Calculated properties

With LAK on r2SCAN geometries, we obtain for an O atom (bonded to 4 Zn; 3.00 Å from the defect) at an O vacancy (charge 0; the missing O was bonded to 1 Ga and 2 Zn; nearest metals Ga at 1.5 Å, Zn at 1.5 Å, Zn at 2.2 Å, Zn at 3.2 Å and Zn at 3.6 Å) in amorphous Ga-Zn mixed oxide with a molar Ga-to-Zn ratio of 1:5 (remark: such values missed their lab check; a learned potential made the glass; the sign means little, as η is near 1) a C_Q(¹⁷O) of -0.87 MHz.
Calculations on a Cl atom (bonded to Hf; one of 2 alike) of intact adsorbed HfCl4 on bare zinc-blende ZnS(110) (coverage 0.82 per nm²) with r2SCAN on r2SCAN+rVV10 geometries yield a Bader atomic charge q(Cl) in the electronic ground state of -0.56 e, a Cl Bader charge (core-hole state, incl. hole charge) of 0.11 e and a Bader electron gain ΔN of the adsorbate in response to core ionization (overestimates the transferred charge) of 0.21.
With r²SCAN, we obtain for a Zn atom (bonded to 4 O; 2.44 Å from the defect) at two interstitial H from a split H2 (charge 0; as one H on metal and a hydroxyl; the metals nearest to either H are Zn at 1.6 Å, Zn at 2.3 Å, Zn at 2.4 Å, Zn at 2.4 Å and Zn at 2.6 Å) in amorphous In-Zn mixed oxide with a molar In-to-Zn ratio of 1:3 (remark: not checked against measurements; a learned potential made the glass; with the core hole its sign may differ) a ΔEB(Zn 1s, initial state) with respect to the pristine-film Zn average of 0.03 eV and a Zn 1s binding energy shift in the initial-state approximation, relative to the same atom without the defect of 0.34 eV.
With CCSD(T)//ωB97X-D3(BJ), we obtain for the insertion reaction InF₃ + GeH₂ → In(GeH₂F)F₂ in the gas phase an enthalpy change of the reaction at 298 K of -238.1 kJ/mol.
Calculations on Mn on Ga's site next to interstitial Be in wurtzite GaN (P63mc) (charge +2, spin 2, about Cs symmetry, nucleus: Ga with 4 N at 1.92 to 1.95 Å, 3.24 Å from the atom with the most spin, mean of 2 alike) with HSE06 yield a spin-up minus spin-down electron count in the atom's Voronoi cell of 0.012 electrons, a site-projected net spin of s character (PAW sphere) of 0.003 electrons, a p-projected spin magnetization within the atom's PAW sphere of 0.006 electrons and a d-orbital spin population in the atom's PAW sphere of 0.003 electrons.
Calculations on the reaction O-Sn(iPr)(NMe2)2* + NH3 → O-Sn(iPr)(NH2)(NMe2)* + HNMe2 (co-reactant's ligand exchange; following O-H* + Sn(iPr)(NMe2)3 → O-Sn(iPr)(NMe2)2* + HNMe2; the grafted Sn is bonded to one O of the surface) on (101) face of α-cristobalite (SiO₂) bearing 4.9 single silanols (≡Si–OH) per square nanometre (1.63 nm² cell) with r2SCAN+rVV10 (remark: the saddle covers only part of the step) yield an outward dipole change Δμ per cell (TS − initial surface) of 0.00 e Å.
Calculations on the reaction AlI3* → AlI2* + I* on Al/Sc-terminated Al3Sc(111) precovered with 2.5 acac per nm² (2.03 nm² cell, acac: acetylacetonate) with optB88-vdW//rev-vdW-DF2 (remark: the same calculation in rev-vdW-DF2 missed its lab check on clean surfaces' barriers; the layer rearranges into a higher form than its reference, and a lower one may exist; the clean surface's cell may differ in width) yield a ΔETS relative to the clean surface (gas-phase reference for both) of 0.73 eV.
With harmonic transition-state theory on rev-vdW-DF2, we obtain for HCOOH* → CHOH* + O* on EtCp-precovered Ir(111) (1.2 EtCp/nm²) (1.61 nm² cell) (remark: this method missed its lab check on clean surfaces' barriers) a log₁₀ of the forward rate constant kf (s⁻¹) at 200 °C of 4.2, a log₁₀ of the forward rate constant kf (s⁻¹) at 300 °C of 5.6, a log₁₀ of the forward rate constant kf (s⁻¹) at 400 °C of 6.5 and a log10(k_rev/s⁻¹) at 300 °C, per site at unit coverages of 7.5.